compound, system, theory, remark, "ICOHP_avg,before of retained N–Ga back bonds for surface N that ends up bonded to 1 added H [eV]", "back-bond strength as mean ICOHP after modification, intact N–Ga bonds of surface N bonded to 1 added H [eV]"
"GaN(0001), with NH2 on three in four of the top Ga atoms and NH3 on the rest, after adsorbing 5.7 HCl per nm²", 1.05 nm² cell, r²SCAN+rVV10, "a rebuilt layer, which a real surface needn't reach; from a provisional projection; the polar slab has an unscreened field", -5.78, -5.56